Calculations on the (010) surface of GeSe2 [Fdd2] (16.1 Å film) with DFT-r2SCAN yield a CBM depth below vacuum of 4.66 eV.
With DFT-PBE, we obtain for Ga2CS(11-20) surface [R3m] (3.5 Å thick) a CBM depth below vacuum of 3.90 eV.
Calculations on YSc4N5(010) surface [Immm] (9.2 Å thick) with BLYP yield a CBM depth below vacuum of 2.66 eV.
Calculations on an ultrathin sheet of HfSnS2Se2 [P2/m] (1-layer) with DFT-HSE06 yield a CBM depth below vacuum of 6.19 eV.
With DFT (LDA), we obtain for an ultrathin sheet of HfZrS4 [C2/m] (2 ML) a CBM depth below vacuum of 5.63 eV.
With DFT-r2SCAN, we obtain for the (001) facet of wulfenite (PbMoO4) (6.0 Å thick) a CBM depth below vacuum of 3.93 eV.
With DFT (LDA), we obtain for InGaAlN3(010) surface [Cm] (9.8 Å thick) a CBM depth below vacuum of 4.20 eV.
With LAK, we obtain for Ga5PAs2Sb2(11-20) surface [R3m] (4.1 Å thick) a CBM depth below vacuum of 3.61 eV.
Experiment gives SnO2 (P42/mnm) an electron affinity of 4.8 eV. With HSE06@PBE, we obtain for tetragonal rutile SnO2(001) surface (8.1 Å thick) a CBM depth below vacuum of 5.94 eV.
In experiments on Si3N4 (amorphous), the electron affinity is 2.1 eV. With DFT-PBEsol, we obtain for β-Si3N4(0001) surface (5.9 Å thick) a CBM depth below vacuum of 4.04 eV.
With DFT (LDA), we obtain for the (10-10) surface of Pb4S3Se [R-3m] (6.1 Å film) a CBM depth below vacuum of 4.45 eV.
Calculations on Cd2SeTe(11-20) surface [P3m1] (9.1 Å thick) with HSEsol yield a CBM depth below vacuum of 3.99 eV.
As measured, SiO2 (amorphous) has an electron affinity of 0.9 eV (298 K). With DFT-PBE, we obtain for the (001) surface of alpha-cristobalite SiO2 [P41212] (8.9 Å film) a CBM depth below vacuum of 4.46 eV.
With DFT-PBEsol, we obtain for CdHgSTe(11-20) surface [P3m1] (8.7 Å thick) a CBM depth below vacuum of 4.15 eV.
Calculations on rutile GeO2(001) surface (5.8 Å thick) with DFT-PBEsol yield a CBM depth below vacuum of 6.00 eV.
Calculations on matlockite-type SrFBr(100) surface (10.4 Å thick) with PBE0@PBE yield a CBM depth below vacuum of 1.05 eV.
With DFT (LDA), we obtain for γ-SnF2(001) surface [P4_12_12] (6.1 Å thick) a CBM depth below vacuum of 3.07 eV.
Experiment gives SnSe2 (P-3m1) an electron affinity of 5.18 eV (n-type). Calculations on an ultrathin sheet of 1T-SnSe2 [P-3m1] (1-layer) with HSE06@PBE yield a CBM depth below vacuum of 5.04 eV.
In experiments on LiI (Fm-3m), the electron affinity is 1.4 eV. Calculations on rocksalt LiI(001) surface (11.8 Å thick) with HSE06@PBE yield a CBM depth below vacuum of 1.41 eV.
Calculations on a thin film exposing the (100) face of KAlF4 (~7 Å thick, indexed on the ordered crystal's axes, outermost F replaced by H) with HSEsol yield a CBM depth below vacuum of 1.17 eV.
Calculations on an ultrathin sheet of GeAsSe [Pnna] (2 ML) with PBE+D3(BJ) yield a CBM depth below vacuum of 3.93 eV.
In experiments on TiO2 (rutile, P42/mnm), the electron affinity is 4 eV. With DFT-r2SCAN, we obtain for rutile TiO2(100) surface (11.5 Å thick) a CBM depth below vacuum of 5.58 eV.
With RPBE, we obtain for the (010) surface of Nb2AsP [Imm2] (3.4 Å film) a CBM depth below vacuum of 4.67 eV.
Calculations on Ge5Si(010) surface [Imm2] (H-terminated 18.2 Å slab) with HSE06@PBE yield a CBM depth below vacuum of 3.63 eV.